Computed values

| formula | space group | case | theory | remark | result |
|---|---|---|---|---|---|
| molecular N2 at an interstitial site in a-In-Zn-O (In:Zn atomic ratio 1:3) | - | at a site beside a void where it rests at charge 0 as an N2 molecule, with N bonded to Zn at 2.50 Å, and N bonded to no metal, Fermi level at the conduction band minimum, against N2 gas | DFT-HSE06 | a learned potential made the glass; not checked against measurements; without dispersion; one site in one model | energy required to form the defect in charge state 0 1.43 eV |
| La2RhIn8 | P4/mmm | r2SCAN structure | HSE06 + Boltzmann transport with a constant mean free path | not checked against measurements | transverse orbital magnetoresistance ratio averaged over three axes for field times mean free path of 100 T nm 3.2 %; transverse orbital magnetoresistance ratio averaged over three axes for field times mean free path of 1000 T nm 65 %; relative resistivity change from orbital motion in a longitudinal magnetic field, averaged over three axes at Bℓ = 100 T nm 1.5 %; relative resistivity change from orbital motion in a longitudinal magnetic field, averaged over three axes at Bℓ = 1000 T nm 22 % |
| bare Si(100) slab with p(2×2) dimer buckling | - | As atom (in AsH2; bonded to 2 H, and to Si of the surface) of reacted AsH3 (split into AsH2 (on Si) and H (on Si)), coverage 0.85 per nm² | HSE06 ΔSCF on r2SCAN+rVV10 geometries | not checked against measurements; other products may be lower | As 3d5/2 CLS relative to As coordinated to 3 H in an isolated AsH3 molecule -2.53 eV |
| Ru3(CO)12 → SiCl4 → H2 thermal ALD cycle for RuSi on the Ru/Si-terminated RuSi(110) substrate (CsCl structure type) | - | doses: 10 Pa for 2 s then 100 Pa for 10 s then 100 Pa for 10 s, with 5 s purges | a mean-field microkinetic model on optB88-vdW//rev-vdW-DF2 (worse than guessing on published processes) | this model missed its lab check; growth from the precursor alone may be false; the model has no sink for the precursor's carbon, so any that stays limits growth; unlimited, CVD-like growth from an endless supply of gas, off the film's composition | net Ru gain per ALD cycle at a substrate temperature of 300 °C 74000 atoms/nm²; net Si gain per ALD cycle at a substrate temperature of 300 °C 1.7 atoms/nm² |
| aluminum | Fm-3m, no. 225 | brittle cleavage along a (111) sheet of Mn solutes occupying Al lattice sites, 3.63 Mn per nm² or 1 per 4 primitive cells of the plane, neutral cell, cut between atomic planes 2.30 Å apart | PBEsol on rescaled r2SCAN geometries | the same calculation in r2SCAN missed its lab check | change in relaxed ideal work of fracture per Mn atom (energy at the new surface minus that in the bulk, negative if embrittling) 0.34 eV; change in relaxed work of separation ΔW_sep/W_sep,0 relative to the pure crystal 10.1 % |
| hcp Ru0.833Pt0.167 random alloy with an I2 stacking fault on (0001) | - | without segregation | PBEsol on r2SCAN geometries | the same calculation in r2SCAN missed its lab check | SFE 346 mJ/m² |
| SiOCH model surface of methylated a-SiO2 (2.8 Si-CH3/nm², 1.4 OH/nm²) | - | reaction O-H* + HfCp(OMe)3 → O-Hf(OMe)3* + CpH (HfCp(OMe)3 = (cyclopentadienyl)trimethoxohafnium), 1.45 nm² cell, gas at 10 Pa | transition-state theory on HSE06-D3(BJ)//r2SCAN+rVV10 | r2SCAN+rVV10 missed its lab check on sticking probabilities; one patch of a glass that a learned potential made; the slab may have a lower form; with estimated vibrations | log10 of the rate constant from the adsorbed state in s⁻¹ at 250 °C 4.1 |
| complexation reaction [RuF3(OH)(H2O)2] + HF ⇌ [RuF4(H2O)2] + H2O in aqueous medium | - | - | ωB97M-V/SMD//B3LYP-D4 with no outer waters | not checked against measurements, and ωB97M-V/SMD's mean absolute error on binding constants is 8.1 log units | log Keq at 25 °C 1.2; standard reaction Gibbs energy at 25 °C -7.1 kJ mol⁻¹ |
| nitrogen incorporated in place of oxygen in an amorphous oxide of In, Ga and Zn in the atomic ratio 4:1:1 | - | at an O site originally bonded to In at 2.11 Å, In at 2.11 Å, In at 2.11 Å, Fermi level at the conduction band minimum, against ½N2 and ½O2 | DFT-r2SCAN | a learned potential made the glass; not checked against measurements, and a related check on crystals missed; one site in one model; may include the glass's own relaxation | energy required to form the defect in charge state +1 5.94 eV; energy required to form the defect in charge state -1 4.23 eV |
| amorphous In-Ga-Zn oxide (In:Ga:Zn = 5:1:6) | - | O atom (neighbours Zn at 1.96 Å (which has 4 O), Zn at 1.99 Å (4 O), In at 2.05 Å (5 O); 3.53 Å from the defect) at an O vacancy (charge 0; the missing O was bonded to 2 In and 1 Ga; nearest metals Ga at 1.5 Å, In at 1.8 Å, Zn at 3.2 Å, In at 3.3 Å and Zn at 3.4 Å), 1 eV broadening, energy scale calibrated to ZnO's measured peak | r2SCAN with a full core hole | not checked against measurements; a learned potential made the glass; includes a lasting rearrangement of the glass | oxygen K-edge photoabsorption cross section at peak 1 of 4 0.94 Mb; O K-edge XAS intensity at the top of peak 2 of 4 (as a cross section) 0.81 Mb; O K-edge NEXAFS cross section at the 3rd of 4 maxima 0.52 Mb; O K-edge absorption cross section at the 4th of 4 peaks 0.47 Mb |
| aqueous cleavage of the Si-O bond of Si(CH2Cl)(OH)2-OSiH3 (a cluster model of a low-k film or a silane's monolayer) by HF with H3O⁺ | - | 3 further explicit waters, etchant at 1 mol/L, its parts already together, associative path | LC-ωPBE-D3(BJ)/SMD//B3LYP-D4 | this method missed its lab check | Gibbs energy ΔG of the post-reactive complex relative to the reactants at infinite separation (25 °C) 17.3 kJ mol⁻¹ |
| loss of F from Al(N(CH3)2)F* to form Al(N(CH3)2)* and F* on the mixed Al/Ir termination of IrAl(110) | - | - | r2SCAN+rVV10//rev-vdW-DF2 | this method puts whole depositions too far uphill | ΔrE for separately adsorbed species 1.29 eV |
| CH2OH* → CHOH* + H* on the Si-terminated NiSi2(111) surface | - | - | harmonic transition-state theory on optB88-vdW//rev-vdW-DF2 | the same calculation in rev-vdW-DF2 missed its lab check on barriers | log10 of the forward rate constant in s⁻¹ at 200 °C -1.4; log10 of the forward rate constant in s⁻¹ at 300 °C 1.1; log10 of the forward rate constant in s⁻¹ at 400 °C 2.8; base-10 logarithm of the per-site reverse rate constant in s⁻¹ at 300 °C and unit coverages 7.8 |
| the gas-phase abstraction SnCl2 + SiH3 → SnCl + SiH3Cl | - | - | ωB97X-D3(BJ) | - | length of the first reactant's tin–chlorine bond undergoing reaction 2.35 Å; Mayer bond index for the Sn-Cl bond that reacts in the first reactant 1.01; Hirshfeld charge q_Sn in reactant 1 0.49 e |
| La2Rh2In | P4/mbm, no. 127 | r2SCAN structure | r2SCAN + Boltzmann transport with a constant mean free path | not checked against measurements | transverse orbital magnetoresistance ratio averaged over three axes for field times mean free path of 100 T nm 3.0 %; transverse orbital magnetoresistance ratio averaged over three axes for field times mean free path of 1000 T nm 78 %; relative resistivity change from orbital motion in a longitudinal magnetic field, averaged over three axes at Bℓ = 100 T nm 1.1 %; relative resistivity change from orbital motion in a longitudinal magnetic field, averaged over three axes at Bℓ = 1000 T nm 17 % |
| reaction Al(C2H5)(Cp)* → Al(C2H5)* + (Cp)* on Al/Rh-terminated RhAl(110) | - | - | rev-vdW-DF2 | - | breaking Al-C bond distance at the TS 2.76 Å; imaginary frequency of the transition state (magnitude, rigid slab) 129 cm^-1; transition-state net Bader charge of the adsorbate 0.54 e; zero-point energy correction to the forward activation energy -0.01 eV |
| rutile-structured TiO2 with Ti-site co-substitution of 3 Ga and 3 Ta per 8-f.u. supercell | - | one quasi-random cell, stress-free, space group Imm2, the ideal rutile cell's axes a ≤ b, single domain at 0 K and fixed strain | DFT-PBEsol | the same calculation in r2SCAN+rVV10 missed its lab check; a very soft mode makes the permittivity uncertain along one axis; the cell is polar, so this may be a frozen ferroelectric's response; its symmetry isn't settled; undoped rutile TiO2 comes out much too soft | average total (electronic + ionic) dielectric constant 72.6; εs along a 92.4; static dielectric constant along b 92.4; static permittivity parallel to the c axis 33.0 |
| H substituting for one Si atom at a depth of 3.0 Å in Co/Si-terminated CoSi(100) | - | H sits at the side of the vacancy, whose formation is included | r2SCAN+rVV10 on rescaled rev-vdW-DF2 geometries | the same calculation in rev-vdW-DF2 missed its lab check on pure metals; the slab may have a lower magnetic state | E_seg (vs. equivalent site 4.4 Å deep, negative when this site is preferred) 0.02 eV |
| the gas-phase reaction SiH3Me + H2O → SiH3(OH) + CH4 | - | - | PBE0-D3(BJ) | not checked against measurements; the barrier from the reactants' complex may be much higher | single-step enthalpy of the transition state relative to separated reactants at 298 K 177.9 kJ mol⁻¹; activation entropy at 298 K and 1 bar for a single step, relative to separated reactants -135 J/(mol K) |
| initially bare Ni(111), after adsorbing 14.4 H per nm² | - | 0.62 nm² cell | rev-vdW-DF2//r2SCAN+rVV10 | its electronic state is in doubt; r2SCAN+rVV10 missed its lab check on level shifts | Φ 5.33 eV; modification-induced work function change, ΔΦ -0.02 eV |
| missing O atom with 2 F atoms added, near the boundary of amorphous HfO2 on amorphous InGa3Zn2O8 | - | 1.0 Å into the amorphous HfO2 from interface 1 | DFT-HSE06 | one site in one model; shallow levels aren't counted | energetically favored charge state with the Fermi level at the top of the valence band of amorphous InGa3Zn2O8 2 e; thermodynamically stable charge state for EF at the a-InGa3Zn2O8 CBM 0.00 e |
| amorphous oxide with a metal composition of In:Ga:Zn = 1:3:2 | - | O atom (bonded to 1 In, 1 Ga and 1 Zn; 3.24 Å from the defect) at an O vacancy holding one H (charge -1; as H on metal; the missing O was bonded to 1 In and 2 Ga; nearest metals Ga at 1.5 Å, Ga at 1.7 Å, In at 2.7 Å, Zn at 3.1 Å and In at 3.5 Å) | LAK on r2SCAN geometries | such values missed their lab check; a learned potential made the glass; metals trap two of the electrons, and in HSE06 such forms are almost never as stable as charge +1 | NQCC C_Q for ¹⁷O 4.46 MHz |
| a-Si3N4 with 4.3 NH2/nm² and 4.3 NH/nm² | - | reaction RuO4 → RuO4* (in which the surface's Si-N bond parts) at a full inhibitor layer of HCOOH (bound by HCOOH + NH2* → CHO2* + NH3; 4.3 per nm²), less one molecule per cell,, 1.16 nm² cell, gas at 10 Pa | transition-state theory on rev-vdW-DF2//r2SCAN+rVV10 | not checked against measurements; a higher saddle may lie on the way; from a constrained structure, not a true saddle; its edge-sharing tetrahedra may be unusually reactive; one patch of a glass that a learned potential made; the slab has a lower form; with estimated vibrations | log10 of the rate constant from the adsorbed state in s⁻¹ at 250 °C -12.9 |
| N dangling bond (backed by two Ga and one Al) with O in place of the N near the interface of Al2O3 on Al0.25Ga0.75N(0001) | - | 1.3 Å into the Al0.25Ga0.75N from interface 2, the N face, (000-1), of Al0.25Ga0.75N against Al2O3 | DFT-HSE06 | one site in one model | net spin polarization N↑ − N↓ in charge state 0 0.00 Bohr magnetons; O–Al bond length, the shortest bond of the O atom, in charge state 0 1.815 Å; partial charge of the oxygen atom from intrinsic atomic orbitals, charge state 0 -0.79 e |
| a-SiCN:H with 39 at.% H (modeled as Si36N22C28H54) | - | reaction Si-H + HBr → Si-Br + H2 of one molecule with one Si-H bond, at one 1.5 Å bond picked for a low transition state, with the attacked Si bonded to 1 H, 2 N and 1 C, and the leaving H to 1 Si, in the product | r2SCAN+rVV10 | the glass is a bond-switching model | net charge on the attacked Si by Bader partitioning 2.92 e; QTAIM charge of the molecule's Br atom -0.72 e |
| dissociative electron attachment to gas-phase SeF4 yielding F⁻ and SeF3 | - | - | PBE0-D3(BJ)//ωB97X-D3(BJ) | not checked against measurements | thermochemical reaction threshold ΔE(0 K) 0.53 eV |
| gas-phase dissociation AsCl2(OtBu)⁻ → AsCl2⁻ + OtBu | - | - | ωB97M-V//ωB97X-D3(BJ) | not checked against measurements; a ground state's spin is unsure | dissociation energy D_0 2.81 eV |
| L12 scandium trialuminide | Pm-3m, no. 221 | Mg on the Sc site | DFT-PBEsol | not checked against measurements | one third of the trace of the isotropic elastic dipole tensor, Tr(P)/3 (positive if the defect expands the lattice) 1.4 eV |
| near-interfacial V_O defect with one H atom added, a-HfO2 on a-In3GaZn2O8 | - | 2.9 Å into the amorphous In3GaZn2O8 from interface 1 | HISS | one site in one model; includes a wider rearrangement of the stack; a lower structure may be missing; the passivant doesn't stay bonded at the defect; its depth differs with its charge; not checked against measurements | ΔE of the passivation reaction with H2 molecules as reference, EF = midgap of a-In3GaZn2O8 (ΔE < 0 exothermic) -1.57 eV |
| *CCHC(C)O → *CCC(C)O + *H over Mo(110) | - | - | rev-vdW-DF2 | not checked against measurements | ΔrE for separately adsorbed species 0.06 eV |
| SiH3OC(CH3)(CHC(CH3)(O)) adsorbed on Co(0001) | - | - | optB88-vdW//rev-vdW-DF2 | the same calculation in rev-vdW-DF2 missed its lab check; a lower, chelated state may have been missed; some starts fell apart, so it may be short-lived | Ead (negative = bound) -1.04 eV; formation energy w.r.t. CH4(g) + H2O(g) + SiH4(g) + H2(g) 3.96 eV |
| atomic H adsorbed on Ru(0001) precovered with 2.9 tmm per nm² | - | 1.02 nm² cell, tmm: trimethylenemethane | r2SCAN+rVV10//rev-vdW-DF2 | the same calculation in rev-vdW-DF2 missed its lab check on clean surfaces | E_form (ref. H2(g)) -0.53 eV; change in adsorbate binding energy from the clean surface (positive = weakened, negative = strengthened) 0.20 eV |